## bare m-HfO₂(-111) surface, C atom (bonded to 2 H, C and Ga; C-C 1.53 Å, C-Ga 2.00 Å) of intact adsorbed GaEt3, surface concentration Γ = 0.76 nm⁻²
r2SCAN ΔSCF on r2SCAN+rVV10 geometries results
remark: not checked against measurements
core-level C 1s binding-energy shift (relative to C bonded to 2 H, C and Ga in gaseous GaEt3): -0.78 eV
initial-state part of the C 1s shift (relative to C bonded to 2 H, C and Ga in gaseous GaEt3): 0.39 eV
final-state (screening) part of the C 1s shift (relative to C bonded to 2 H, C and Ga in gaseous GaEt3): -1.17 eV